Computed values

* SnCuSr [P4/nmm, No. 129]: LDA ΔH_f -0.44 eV per atom
* Al2TiHf [P4/mmm, No. 123]: PBEsol DOS near E_F (about ±0.2 eV) 0.822 states/eV per atom, mean Fermi speed 4.073 10⁵ m/s, G_VRH 68.12 GPa, polycrystalline Young's modulus (Hill) 171.4 GPa, C11 175.6 GPa, C12 92.14 GPa
* Zr3Si4C7 [R3m]: r2SCAN hole effective mass (harmonic mean over directions) 1.688 m_0
* LiHfSc2 [P4/mmm, No. 123]: PBEsol minimum optical phonon frequency ω_min at the Γ point (imaginary modes negative) 126.3 cm-1
* Ti2Pd2Au2InAl [P-4m2]: HSE06 ΔH_f -0.62 eV per atom
* AlBN2 [P-4m2, No. 115], pressure: 5 GPa: LAK average volume per atom 8.0 A^3/atom
* Sn2ZrO6 [P-31m, No. 162]: RPA@r2SCAN ΔH_f -2.42 eV per atom
* GaAlLi2I8 [C2, No. 5], -0.75% uniaxial strain parallel to [001]: LAK computed E_gap 3.32 eV
* GaAlIn2Se4 [P1, No. 1]: PBEsol theoretical density 5.174 g/cm³, average nearest-neighbour interatomic distance 2.566 angstrom, unit-cell parameter a 6.165 angstrom, lattice parameter b 6.279 angstrom, unit-cell parameter c 6.839 angstrom, mean bond length at the Al site for 4-fold coordination 2.413 angstrom
* Cu2CdGeS4 [I-42m]: PET-OMAD-S (machine-learned potential) ΔH_f -0.45 eV per atom
* CdNSe3 [R-3, No. 148]: vdW-DF-cx DOS near E_F (about ±0.4 eV) 0.196 states/eV per atom
* Hg4BeS4Se [R3m, No. 160]: MACE-MPA-0 (machine-learned potential) compression modulus 52 GPa